Calculated properties

1. monoclinic Zr2TiS4Se2 (Cm): rev-vdW-DF2 computed Eg 0.20 eV
2. trigonal Ga7AlS8 (P3m1), +2% equibiaxial strain in (0001): r2SCAN+D3(BJ) computed Eg 1.57 eV
3. C3H5N9 (P-1), +2% biaxial strain in the (001) plane: HSE06+D3 computed Eg 4.65 eV
4. FeV2Si2 (P4/mbm): OFR2 computed Eg 0.00 eV
5. orthorhombic GaAl2PAs2 (Imm2), -3% equibiaxial strain in (100): GGA-PBEsol computed Eg 0.83 eV
6. HfSnS4 (C2/m), +3% biaxial strain in the (100) plane, other dimensions held: r2SCAN+D3(BJ) computed Eg 0.31 eV
7. tetragonal Cd2AlO4 (I4/mmm): r2SCAN-L computed Eg 0.00 eV
8. monoclinic C22H14N2 (P2_1/c), under 1 GPa: DD-RSH-CAM computed Eg 3.53 eV
9. orthorhombic HfPd2Cu (Pmmn): BEEF-vdW computed Eg 0.00 eV
10. La2ZrScGa4 (P4/mmm): DFT-LDA computed Eg 0.00 eV
11. tetragonal PdNi2Zn (P4/mmm): PBEsol+SOC computed Eg 0.00 eV
12. orthorhombic MnFe2CoNi (Fmm2), [010] axis strained uniaxially by +2%: PBEsol+DMFT computed Eg 0.00 eV
13. orthorhombic YScInN3 (Imm2): HSE computed Eg 2.27 eV
14. rhombohedral SnB2TiO6 (R-3): r2SCAN0 computed Eg 4.09 eV
15. beta-zinc pyrovanadate, -4.5% equibiaxial strain in (001): v2-sregTM computed Eg 2.31 eV
16. cubic Sc2GeO4 (Fd-3m): DD-PBE0 computed Eg 3.38 eV